Computed values

| Crystal | Space group | Method | Remark | Result | experiment |
|---|---|---|---|---|---|
| Ba3As2O8(0001)/Ba3V2O8(0001) heterojunction | - | r2SCAN+rVV10 with HSE06 band edges | - | valence band offset ΔE_v (positive if lower in Ba3V2O8) -0.221 eV; conduction band offset ΔE_c (positive if lower in Ba3V2O8) 0.707 eV | - |
| NiGa/InAlP2(001) stack | - | r²SCAN | - | areal energy density of the interface 0.700 J m-2 | - |
| GaN/In0.0625Al0.0625Ga0.875N on GaN(10−10) | - | HSE06+SOC | this method failed a lab check: barrier for holes | valence band offset ΔE_v (positive if lower in In0.0625Al0.0625Ga0.875N) -0.0347 eV | - |
| monolayer PdSe2 on Zn(10-10) | - | r2SCAN+rVV10 with HSE06 band edges | this method failed a lab check: a barrier's change between two contacts, against spectra | φ_Bn 0.802 eV; φ_Bp 1.44 eV | - |
| Y4Ga2O | I4/mmm | r²SCAN | - | average volume per atom 23.1 A^3/atom | - |
| Cmcm Ta3N5(110) on R-3m NaN3(01-12) | - | r2SCAN+rVV10 | - | W_sep 1.03 J m-2; d_min (film–substrate) 2.29 Å; interfacial dipole shift 2.03 eV | - |
| TaP(001)/HfGeO4(001) | - | r2SCAN+rVV10 with HSE06 band edges | this method failed a lab check: a barrier's change between two metals on one substrate | φ_Bn 0.584 eV; φ_Bp 5.66 eV | - |
| P63/mmc Cd(10-11) on P63mc Ru7B3(10-10) | - | r2SCAN+rVV10 | - | W_sep 2.92 J m-2; d_min (film–substrate) 2.47 Å; contact potential V_c -0.645 eV | - |
| FeAl3Si2(100)/Nb3Si2(111) interface | - | r2SCAN+rVV10 | - | W_sep 3.43 J m-2; d_min (film–substrate) 2.39 Å; contact potential V_c 0.578 eV | - |
| tetragonal GeO2(110)/GaAs(110) heterojunction | - | r2SCAN+rVV10 with HSE06 band edges | - | valence band offset ΔE_v (positive if lower in GaAs) -2.50 eV; conduction band offset ΔE_c (positive if lower in GaAs) -0.0580 eV | - |
| Zr(0001)/BaO(100) interface | - | r2SCAN+rVV10 | this method failed a lab check: work of separation | W_sep 1.35 J m-2 | - |
| CuPd(110) on AlF3(10−10) (rhombohedral trifluoride structure) | - | r2SCAN+rVV10 with HSE06 band edges | - | φ_Bn 2.72 eV | - |
| NiSi/Ge(001) stack | - | r²SCAN | - | areal energy density of the interface 1.28 J m-2 | - |
| Al on CdTe(110) | - | r²SCAN | - | areal energy density of the interface 0.811 J m-2 | - |
| alpha-GaO(OH) | Pnma | HSE | - | theoretical minimum vertical gap between the valence and conduction bands 5.56 eV; theoretical electronic band gap E_g with SOC included 5.56 eV | GaO(OH) (α, Pnma): optical gap = 5.27 eV (direct allowed transition, sol-gel dip-coated film on quartz, UV-VIS absorption); GaO(OH) (α, orthorhombic, Pnma): optical gap = 5.27 eV (direct allowed, sol-gel film on quartz annealed at 300 C, UV-VIS absorption) |
| Sr0.5Pb0.5ZrO3/SrSnO3 interface on PrScO3(001) | - | a dielectric-dependent hybrid+SOC | - | valence band offset ΔE_v (positive if lower in SrSnO3) 1.53 eV; theoretical band gap of Sr0.5Pb0.5ZrO3 4.13 eV; theoretical band gap of SrSnO3 4.33 eV | - |